Calculated properties

Compound & Space group & System & Theory & Remark & Result & experiment \\
\hline
GeHf$_{2}$O$_{6}$ & C2, No. 5 & - & GGA-PBEsol & - & mean electron effective mass 0.57 m_e & - \\
In$_{2}$GaSe$_{4}$ & P3m1, No. 156 & freestanding sheet, 2-layer slab & PBE+D3(BJ) & doubtful & cleavage energy 0.33 J/m2 & - \\
HfTiSi6O16 & C2 & - & GGA-PBEsol & doubtful & volume 17.6 Å³/atom & - \\
B$_{12}$AsP & R3m, No. 160 & Si$_{\mathrm{B}}$ (site 1 of 4), substitution level 1/48 & MACE-MPA-0+D3(BJ) (machine-learned potential) & - & substitution energy 2.19 eV & - \\
Al$_{2}$CS & R3m, No. 160 & (11-20) face, thickness t = 6.9 Å & HSE & - & computed smallest direct gap 1.973 eV & - \\
B2 FeCo & - & - & LDA & - & net magnetic moment 2.30 μB/atom & saturation moment per atom 2.5 μB (ordered CsCl type, 298 K, atomically ordered, approximate value) \\
Fe$_{2}$AsCl & P4mm, No. 99 & freestanding sheet, 2-layer slab & LDA & doubtful & work function 5.38 eV & - \\
2H β-GaSe & - & freestanding sheet, 1-layer & r²SCAN & doubtful: it includes the strain energy of another functional's geometry & formation energy -0.69 eV/atom & - \\
β-Co & - & - & GGA-PBEsol & - & lattice constant a 3.460 Å; density 9.454 g/cm³; mean distance to the nearest neighbour 2.446 Å; shortest distance between two atoms 2.446 Å & a = 3.552 Å (fcc, 298 K, metastable phase), density 8.8 g/cm³ (fcc, 298 K) \\
MoVS$_{2}$Se$_{2}$ & P3m1, No. 156 & Mo$_{\mathrm{Se}}$ (q = 0) (next to 3 V), supercell of 24 atoms & rev-vdW-DF2 & - & density of states within about 0.4 eV of the Fermi level 0.237 states/eV per atom; net spin moment of the cell 0.001 μB; largest spin moment on one atom 0.000 μB & - \\
KLaTi$_{2}$O$_{6}$ & P4/mmm, No. 123 & V$_{\mathrm{K}}$ (q = 0), 40-atom simulation cell, with respect to the elemental phases & vdW-DF2 & doubtful: it includes the strain energy of another functional's geometry & formation energy 4.09 eV & - \\
KYF$_{2}$I$_{2}$ & R3m, No. 160 & Se$_{\mathrm{I}}$ (6-fold site), substitution level 1/8 & LDA & doubtful & net spin moment of the cell 0.000 μB; largest spin moment on one atom 0.000 μB & - \\